Computed values

Within HSE06 on r²SCAN geometries, an O atom (bonded to 2 In and 2 Zn at 2.09 to 2.13 Å) in In-Zn-O in the amorphous phase (In:Zn at. ratio 1:1) (pristine structure from quench run 3) (remark: such values missed their lab check; a learned potential made the glass) is found to have a quadrupole coupling C_Q of ¹⁷O of 3.43 MHz.